DFT-PBEsol gives ZrPtGeSi (space group Pm, #6) a mean distance between the platinum site and the 6 closest atoms of 2.566 Å. DFT-PBEsol gives titanium iridium platinum silicide (TiIr2PtSi4) (space group Pm, #6) a mean distance between the platinum site and the 6 closest atoms of 2.503 Å. DFT-r2SCAN predicts that hafnium titanium platinum sulfide (HfTiPt2S8) (space group C2/m, #12) has a mean distance between the platinum site and the 6 closest atoms of 2.412 Å. DFT-r2SCAN predicts that PtPb3Se2Te2 (space group Pm) has a mean distance between the platinum site and the 6 closest atoms of 2.862 Å.